First-principles data

F on O's site in amorphous In-Ga-Zn oxide (In:Ga:Zn = 1:4:1), at an O site originally bonded to Zn at 1.96 Å, Zn at 1.98 Å, Ga at 2.02 Å, In at 2.17 Å by DFT-r2SCAN (remark: a learned potential made the glass; not checked against measurements; one site in one model) → (+/-) defect level below the bottom of the conduction band -0.55 eV
bare NiSi(010), in the setting Pnma, whose b is the shortest axis, Cl atom (bonded to Mo) of intact adsorbed MoCl5, coverage 0.89 per nm² by r²SCAN ΔSCF on r²SCAN+rVV10 geometries (remark: not checked against measurements; the thin slab distorts; the surface is metastable, as it has a lower form; partly dissociated, with a bond stretched by over 18%; at best metastable, as a reacted form is lower; a charge-transfer final state, so the main line may lie higher) → Cl 2p3/2 core-electron binding energy shift (ΔCEBE) relative to Cl bound to H in an isolated HCl molecule once the adsorbate-free substrate's work function is added -5.05 eV, screening term in ΔEB(Cl 2p3/2) relative to H-bound Cl in HCl(g), with the adsorbate-free work function φ added to the Fermi-referenced EB -3.92 eV
reaction between adsorbed cyclopentadienyl and an adsorbed oxygen atom on cobalt (0001) giving cyclo[CCHCHCHCH] and OH (both adsorbed) by rev-vdW-DF2 (remark: not checked against measurements) → reaction energy E_rxn, non-interacting separate adsorbates 0.93 eV
hexagonal tantalum nitride (TaN) (P-6m2), WC-type structure, in tension along [10-10], other stresses relaxed by RPBE → tensile Cauchy stress σ at a strain of 15% 55.2 GPa, tensile Cauchy stress σ at a strain of 17.5% 57.9 GPa, tensile Cauchy stress σ at a strain of 18.8% 58.0 GPa, tensile Cauchy stress σ at a strain of 20% 57.6 GPa, tensile Cauchy stress σ at a strain of 21.2% 56.9 GPa, tensile Cauchy stress σ at a strain of 22.5% 53.1 GPa
reaction Ru(MeCp)2* + O* → Ru(cyclo[C(CH2)CHCHCHCH])(MeCp)* + OH* on Ru(0001) by r²SCAN+rVV10//rev-vdW-DF2 (remark: this method puts whole depositions too far uphill) → reaction energy E_rxn, non-interacting separate adsorbates -1.33 eV
antipolar orthorhombic (Pbca) HfO2 with Y on 6.25% of the cation sites, Ti on 3.12% of the cation sites and compensating vacancies on 1.56% of the O sites, stress-free, one quasi-random Hf29Y2TiO63 cell by DFT-r2SCAN (remark: not checked against measurements) → calculated band-gap energy (counting any defect levels) 3.6 eV
the reaction 2 Rh(CH2CHCH2)(CO)2(g) + 5 Al(CH3)3(g) → Rh2Al5(s) + 21/2 C2H2(g) + 4 CO(g) + 17 H2(g) by ωB97M(2) with measured sublimation enthalpies and rev-vdW-DF2's formation energy of the solid (remark: the same calculation in ωB97M-V missed its lab check) → ΔHr at 298 K 24.10 eV
amorphous In-Ga-Zn oxide (In:Ga:Zn = 3:1:2), In atom (neighbours O at 2.15, 2.16, 2.20, 2.26 and 2.27 Å; H at 1.78 Å; nearest metal Ga at 3.13 Å; 1.78 Å from the defect) at interstitial H (charge -1; as H on metal; nearest metals In at 1.8 Å, Zn at 1.8 Å, In at 2.8 Å, Zn at 2.8 Å and Zn at 3.0 Å) by r²SCAN ΔSCF (remark: not checked against measurements; a learned potential made the glass; usually not the lowest form at this charge; includes a lasting rearrangement of the glass; without the cell's charged background, about 0.2 eV higher per unit of positive charge) → XPS chemical shift ΔEb of the In 3d level relative to its mean in the defect-free film -0.19 eV
amorphous InGaZnO_x (In/Ga/Zn molar ratio 2/1/1), Zn atom (bonded to 5 O; to 4 O without the defect; 2.29 Å from the defect) at interstitial H (charge -1; as a hydroxyl; nearest metals Zn at 2.1 Å, Zn at 2.3 Å, Ga at 2.3 Å, In at 2.7 Å and In at 3.0 Å) by HSE06 on r²SCAN geometries (remark: such values missed their lab check; a learned potential made the glass; it may ionize in a larger cell; metals trap two of the electrons, and in HSE06 such forms are almost never as stable as charge +1) → C_Q(⁶⁷Zn) 18.0 MHz
amorphous InGaZnO_x (In/Ga/Zn molar ratio 2/3/1), O atom (bonded to 2 In, 1 Ga and 1 Zn at 1.88 to 2.28 Å), defect-free, quenched sample 2 by LAK on r²SCAN geometries (remark: such values missed their lab check; a learned potential made the glass) → ¹⁷O QCC (C_Q) -2.85 MHz
gaseous BH3(NMe3), name: trihydrido(trimethylamine)boron by binary-encounter-Bethe (BEB) theory on Hartree-Fock orbitals with an ωB97M-V threshold (remark: not checked against measurements) → σ_ion (total, electron impact, 100 eV) 13.1 Å², σ_ion (total, electron impact, 200 eV) 10.3 Å², σ_ion (total, electron impact, 500 eV) 6.02 Å², σ_ion (total, electron impact, 1000 eV) 3.64 Å²
gas-phase ion-pair dissociation e⁻ + BH(AsH3) → B(AsH3)⁺ + H⁻ + e⁻ by ωB97M-V//ωB97X-D3(BJ) (remark: not checked against measurements; a ground state's spin is unsure; a species has a lower, rearranged form; the neutral has a lower form) → thermodynamic threshold (T = 0 K) 9.39 eV
isolated neutral Sb–Hf diatomic system, lowest electronic state found, head-on collision, by centre-of-mass energy by scalar-relativistic r²SCAN (remark: not checked against measurements) → turning-point distance for a collision energy of 300 eV 0.985 Å, turning-point distance for a collision energy of 1000 eV 0.737 Å, turning-point distance for a collision energy of 3000 eV 0.543 Å
Ag2ScAl (Fm-3m), (110) top surface, current in that plane and perpendicular to [1-10], single crystal with fully diffuse surfaces by r²SCAN + a Boltzmann size-effect model (remark: not checked against measurements; its bulk resistivity comes from a calculation that missed its lab check) → resistivity of a 5 nm wide square wire at 295 K 34.1 micro-ohm cm, resistivity of a 10 nm wide square wire at 295 K 25.8 micro-ohm cm, resistivity of a 20 nm wide square wire at 295 K 21.5 micro-ohm cm
ring opening of adsorbed cyclo[C(CH3)(NCH3)N(CH3)Si] to SiC(CH3)(NCH3)2* on Ir(111) by optB88-vdW//rev-vdW-DF2 (remark: the same calculation in rev-vdW-DF2 missed its lab check; only an estimate, as no saddle converged; further bonds break past the saddle; the top lies below the separated reactants or products) → reaction barrier measured from the adsorbed reactant 1.29 eV
Si2N2O (Cmc21), Cu on Si's site, charge 0, spin 3/2, about C1 symmetry, nucleus: Cu with 1 O at 1.81 Å and 3 N at 1.87 to 1.89 Å, part of the defect and with the most spin by DD-PBE0 on HSE06 geometries (remark: transition-metal guests' couplings missed their lab check; much of the isotropic part may be the PAW potential's error; the orbital term is left out, and may be large) → A_iso(⁶³Cu) -157 MHz